At the r2SCAN level, an O atom (bonded to 1 In, 1 Ga and 2 Zn; 3.79 Å from the defect) at an O vacancy holding two H (charge 0; as two H on metals; the missing O was bonded to 2 In and 2 Zn; nearest metals Zn at 1.8 Å, Zn at 2.0 Å, In at 2.2 Å, Ga at 3.4 Å and Ga at 3.5 Å) in amorphous InGaZnO4 (cooled at 270 K/ps) (remark: not checked against measurements; a learned potential made the glass; includes a lasting rearrangement of the glass; with the core hole its sign may differ) shows an initial-state oxygen 1s core-electron binding energy minus its mean value in the film without defects of 0.46 eV and an O 1s binding energy shift without final-state effects, relative to the same atom in the absence of the defect of -0.07 eV.